{"formula": "a-Al2O3-Y2O3-SiO2-B2O3 (molar ratio 46.2:20.5:29.1:4.3)", "xc": "r²SCAN+rVV10", "remark": "a learned potential made the glass; this method failed its lab check; its conductivities tend to be low", "diffuson thermal conductivity (Allen-Feldman) at 300 K [W/(m K)]": 0.986, "thermal diffusivity κ/(ρc) at 300 K [mm²/s]": 0.435}
{"formula": "a-Te42As31Ge27", "xc": "r²SCAN+rVV10", "remark": "a learned potential made the glass", "harmonic phonon specific heat at 500 K [J g⁻¹ K⁻¹]": 0.255, "harmonic phonon specific heat at 600 K [J g⁻¹ K⁻¹]": 0.256}
{"formula": "a-Te46Ge40Sb14", "xc": "r²SCAN+rVV10", "remark": "a learned potential made the glass; this method failed its lab check; its conductivities tend to be low", "κ_AF at 100 K [W/(m K)]": 0.154, "κ_AF at 150 K [W/(m K)]": 0.161, "κ_AF at 200 K [W/(m K)]": 0.164, "κ_AF at 250 K [W/(m K)]": 0.165, "κ_AF at 400 K [W/(m K)]": 0.166, "κ_AF at 500 K [W/(m K)]": 0.166}
{"formula": "a-Se57Ge20Si16Sb7", "xc": "r²SCAN+rVV10", "remark": "a learned potential made the glass; this method failed its lab check; its conductivities tend to be low", "κ_AF at 600 K [W/(m K)]": 0.163}
{"formula": "a-Hf0.56Al0.35Si0.09O1.11N0.48", "xc": "r²SCAN+rVV10", "remark": "a learned potential made the glass", "specific mass [g/cm3]": 7.36}
{"formula": "amorphous Hf92Al8 oxide", "xc": "r²SCAN+rVV10", "remark": "a learned potential made the glass", "harmonic phonon specific heat at 100 K [J g⁻¹ K⁻¹]": 0.116, "harmonic phonon specific heat at 150 K [J g⁻¹ K⁻¹]": 0.173, "harmonic phonon specific heat at 200 K [J g⁻¹ K⁻¹]": 0.219, "harmonic phonon specific heat at 250 K [J g⁻¹ K⁻¹]": 0.254, "harmonic phonon specific heat at 300 K [J g⁻¹ K⁻¹]": 0.280, "harmonic phonon specific heat at 400 K [J g⁻¹ K⁻¹]": 0.313}
{"formula": "a-Se58Si34Ge8", "xc": "r²SCAN+rVV10", "remark": "a learned potential made the glass", "specific mass [g/cm3]": 3.52}
{"formula": "amorphous Si56H29N15 at 2.368 g/cm³", "xc": "r²SCAN+rVV10", "remark": "a learned potential made the glass", "harmonic phonon specific heat at 500 K [J g⁻¹ K⁻¹]": 1.04, "harmonic phonon specific heat at 600 K [J g⁻¹ K⁻¹]": 1.11}